Simulation summary

At the optB88-vdW//rev-vdW-DF2 level, Ir(acac)3(ads) → Ir(CH₃C(O)CC(CH₃)O)(acac)2(ads) + H(ads) on CH₃-precovered Ir(211) (5.5 CH₃/nm²) (1.82 nm² cell, acac: acetylacetonate) (remark: the same calculation in rev-vdW-DF2 missed its lab check on clean surfaces' barriers; any barrier to entering the layer is left out) shows a transition-state energy referenced to the vapor-phase reactant of -0.34 eV.

At the CCSD(T)//ωB97X-D3(BJ) level, the gas-phase dissociative ionization e⁻ + PGMEA → CH3CHOC(O)CH3 + CH2OMe⁺ + 2 e⁻ (parent molecule: 1-methoxy-2-propyl acetate) shows a thermodynamic threshold energy at 0 K of 10.58 eV.